{"compound": "Si(100)-(2×1):H,OH with one of each on every dimer and all OH along the same edge of the row", "system": "C atom (in C3H6O2; bonded to 2 H and 2 C) of reacted EtCOOH (inserted into a surface Si-Si bond), adsorbed at an areal density of 0.85/nm²", "method": "r2SCAN+rVV10", "remark": "other products may be lower", "d_C-H [angstrom]": 1.10, "carbon–carbon bond length [angstrom]": 1.52, "Δz above the uppermost heavy atom of the adsorbate-free surface [angstrom]": 1.4}
{"compound": "bare Cu(111)", "system": "C atom (bonded to H, 2 C and Mg; one of 4 alike) of intact adsorbed MgCp2, coverage 1.14 per nm²", "method": "r2SCAN+rVV10", "remark": "partly dissociated, with a bond stretched by over 18%; at best metastable, as a reacted form is lower", "d_C-H [angstrom]": 1.08, "minimum bond distance r_min(C–C) [angstrom]": 1.40, "maximum bond distance r_max(C–C) [angstrom]": 1.44, "d_C-Mg [angstrom]": 2.32, "Δz above the uppermost heavy atom of the adsorbate-free surface [angstrom]": 3.8}
{"compound": "hydroxyl-covered hexagonal La2O3(0001) bearing 10.0 OH groups per square nanometer", "system": "C atom (in C9H17N2Zr; bonded to H, 2 C and Zr; one of 5 alike) of the adsorbed product of the step O-H* + ZrCp(NMe2)3 → O-Zr(C5H5)(NMe2)2* + HNMe2, adsorbed at an areal density of 0.83/nm²", "method": "r2SCAN+rVV10", "remark": "one of several forms of this termination; the surface is metastable, as it has a lower form; the product may have lower forms", "d_C-H [angstrom]": 1.08, "carbon–carbon bond length [angstrom]": 1.41, "d_C-Zr [angstrom]": 2.58, "Δz above the uppermost heavy atom of the adsorbate-free surface [angstrom]": 3.5}
{"compound": "amorphous InGaZnO4 with a surface OH density of 6.9 nm⁻²", "system": "C atom (in a molecule with no bond to the surface; bonded to 3 H and Si; one of 6 alike) of intact adsorbed SiMe3(NHSiMe3), adsorbed at an areal density of 0.86/nm²", "method": "r2SCAN+rVV10", "remark": "one small patch, and a learned potential made the glass; the surface is metastable, as it has a lower form", "d_C-H [angstrom]": 1.09, "d_C-Si [angstrom]": 1.87, "Δz above the uppermost heavy atom of the adsorbate-free surface [angstrom]": 3.4}
{"compound": "dehydrated amorphous SiO2 with strained, exposed Si sites and 1.4 free OH/nm²", "system": "C atom (in C3H7Cl2Si; bonded to 2 H and 2 C) of reacted Si(nPr)Cl3 (split into C3H7Cl2Si (on O) and Cl (on Si)), adsorbed at an areal density of 0.69/nm²", "method": "r2SCAN+rVV10", "remark": "one small patch, and a learned potential made the glass; the surface is metastable, as it has a lower form; other products may be lower", "d_C-H [angstrom]": 1.09, "minimum bond distance r_min(C–C) [angstrom]": 1.52, "maximum bond distance r_max(C–C) [angstrom]": 1.53, "Δz above the uppermost heavy atom of the adsorbate-free surface [angstrom]": 3.1}
{"compound": "clean Mo(110) surface", "system": "C atom (bonded to H and 2 C, and to 2 Mo of the surface) of intact adsorbed CoCp2, adsorbed at an areal density of 0.89/nm²", "method": "r2SCAN+rVV10", "remark": "partly dissociated, with a bond stretched by over 18%", "d_C-H [angstrom]": 1.09, "minimum bond distance r_min(C–C) [angstrom]": 1.49, "maximum bond distance r_max(C–C) [angstrom]": 1.52, "minimum C–Mo bond distance to the substrate [angstrom]": 2.22, "distance from C to the farthest surface Mo atom bonded to it [angstrom]": 2.58, "Δz above the uppermost heavy atom of the adsorbate-free surface [angstrom]": 2.0}
{"compound": "clean Ru(0001) surface", "system": "C atom (in C2H5Ga; bonded to 3 H and C) of reacted GaEt3 (split into C2H5Ga (on Ru) and 2 × C2H5 (on Ru)), adsorbed at an areal density of 0.99/nm²", "method": "r2SCAN+rVV10", "remark": "other products may be lower", "d_C-H [angstrom]": 1.09, "carbon–carbon bond length [angstrom]": 1.53, "Δz above the uppermost heavy atom of the adsorbate-free surface [angstrom]": 4.2}
{"compound": "hydroxylated monoclinic HfO2(001), with 7.6 bridging OH per nm²", "system": "C atom (in C3H9Si; bonded to 3 H and Si; one of 3 alike) of the adsorbed product of the step O-H* + SiMe3(NMe2) → O-SiMe3* + HNMe2, coverage 0.95 per nm²", "method": "r2SCAN+rVV10", "remark": "the product may have lower forms", "d_C-H [angstrom]": 1.09, "d_C-Si [angstrom]": 1.87, "Δz above the uppermost heavy atom of the adsorbate-free surface [angstrom]": 2.3}
{"compound": "bare NiSi(010), in the setting Pnma, whose b is the shortest axis", "system": "C atom (in CH3; bonded to 3 H, and to Si of the surface) of reacted AlMe2Cl (split into CH3AlCl (on Ni and Si) and CH3 (on Si)), coverage 0.89 per nm²", "method": "r2SCAN+rVV10", "remark": "the thin slab distorts; the surface is metastable, as it has a lower form; other products may be lower", "d_C-H [angstrom]": 1.09, "C(adsorbate)-Si(surface) bond distance [angstrom]": 1.89, "Δz above the uppermost heavy atom of the adsorbate-free surface [angstrom]": 2.0}
{"compound": "OH-terminated 4H-SiC(0001) (one OH per surface Si atom)", "system": "C atom (in C5H9N2, which has no bond to the surface; bonded to 3 H and N; one of 2 alike) of reacted 1,3-dimethylimidazol-2-ylidene (turned into C5H9N2 (with H from the slab, with no bond to the surface)), adsorbed at an areal density of 1.02/nm²", "method": "r2SCAN+rVV10", "remark": "an idealized termination; other products may be lower", "d_C-H [angstrom]": 1.09, "d_C-N [angstrom]": 1.45, "Δz above the uppermost heavy atom of the adsorbate-free surface [angstrom]": 2.6}
{"compound": "amorphous Al2O3 with a surface OH density of 7.2 nm⁻²", "system": "C atom (bonded to 3 H and C) of intact adsorbed EtCOOH, adsorbed at an areal density of 0.90/nm²", "method": "r2SCAN+rVV10", "remark": "one small patch, and a learned potential made the glass; the surface is metastable, as it has a lower form", "d_C-H [angstrom]": 1.09, "carbon–carbon bond length [angstrom]": 1.52, "Δz above the uppermost heavy atom of the adsorbate-free surface [angstrom]": 1.6}
{"compound": "hydroxylated anatase TiO2(001) at a terminal OH coverage of 4.7 nm⁻²", "system": "C atom (in C6H19N2Si, which has no bond to the surface; bonded to 3 H and Si; C-Si 1.86 Å) of reacted SiMe2(NMe2)2 (turned into C6H19N2Si (with H from the slab, with no bond to the surface)), adsorbed at an areal density of 0.78/nm²", "method": "r2SCAN+rVV10", "remark": "the real surface's full reconstruction is left out; other products may be lower", "d_C-H [angstrom]": 1.09, "Δz above the uppermost heavy atom of the adsorbate-free surface [angstrom]": 4.9}